Computed values

Q: What does HSEsol give for YbHgCl2 (ytterbium mercury chloride) (space group P-3m1)?
A: The formation energy from the elements is -1.80 eV atom⁻¹.

Task: estimate the r2SCAN result for ordered Sn0.5Ge0.5 (space group Pmma).
Answer: V/N 28.9 Å³/atom

Task: estimate the r²SCAN+rVV10 result for intermetallic Co3Bi (space group Cmcm).
Answer: largest local moment 1.99 μB, magnetization 0.00 T, Fermi-level spin polarization magnitude 0.00 % and energy change from FM to the most stable non-FM ordering -11 meV per magnetic atom

Task: estimate the r2SCAN result for intermetallic Mn3PtGa2 (space group P-6m2).
Answer: net magnetic moment μ 0.00 μB per atom

Task: estimate the r2SCAN result for intermetallic Y4Zn3In (space group R-3m).
Answer: V/N 23.7 Å³/atom

Task: estimate the r2SCAN result for NiMnCrNbTi (space group Cm) (remark: the magnetic order is undecided).
Answer: largest local moment 2.92 μB, magnetization 0.00 T and Fermi-level spin polarization magnitude 0.00 %

Task: estimate the r2SCAN result for La3Co2C3 (lanthanum cobalt carbide) (space group P-62m).
Answer: formation energy from the elements -0.05 eV atom⁻¹

Q: What does r2SCAN give for AgCuPdO2 (silver copper palladium oxide) (space group I4/mmm)?
A: The V/N is 12.4 Å³/atom.

Task: estimate the r2SCAN result for Be3Ni8Mn2Th4Si3As4N4 (space group I4/mmm).
Answer: density 8.07 g/cc, decomposition energy ΔE_d (compound minus competing phases) 61 meV atom⁻¹, cohesive energy E_c 5.40 eV atom⁻¹ and density of states at the Fermi level 0.28 per eV per atom

Q: What does r²SCAN+rVV10 give for SiNH (space group P21/c) (without spin polarization)?
A: The V/N is 11.6 Å³/atom.

Q: What does r2SCAN give for intermetallic Co2Ni (space group Cmcm)?
A: The net magnetic moment μ is 1.43 μB per atom.

Task: estimate the r²SCAN+rVV10 result for MnAg4O3S (space group P1).
Answer: energy change from FM to the most stable non-FM ordering -33 meV per magnetic atom

Task: estimate the r²SCAN+rVV10 result for Nb5S8 (niobium sulfide) (space group P312) (remark: the magnetic order is undecided).
Answer: largest local moment 1.07 μB, magnetization 0.02 T, Fermi-level spin polarization magnitude 27 % and energy change from FM to the most stable non-FM ordering -6 meV per magnetic atom

Q: What does r²SCAN+rVV10 give for BiInSe3 (bismuth indium selenide) (space group P1) (without spin polarization)?
A: The V/N is 27.8 Å³/atom.

Q: What does r²SCAN+rVV10 give for Y3S5 (yttrium sulfide) (space group P2)?
A: The density is 4.12 g/cc, the decomposition energy ΔE_d (compound minus competing phases) is 77 meV atom⁻¹, the cohesive energy E_c is 5.76 eV atom⁻¹ and the density of states at the Fermi level is 0.04 per eV per atom.

Task: estimate the r2SCAN result for Au2Hf2O5 (gold hafnium oxide) (space group P2/m).
Answer: net magnetic moment μ 0.00 μB per atom